Simulation summary

r²SCAN gives BaMgBiF (P4/nmm) (biaxially strained by +1% in the (001) plane) (remark: without LO-TO splitting) a highest zone-center phonon frequency of 267 cm-1.

BEEF-vdW predicts that LaZrPd2Sb2 (P-3m1) has a formation energy of -0.90 eV/atom.

HSE gives Cu2GaBTe4 (I-4) a calculated band gap of 1.62 eV.

HSEsol gives Cs4Sr4AsPBi2 (I4mm) a volume of 43.5 Å³/atom.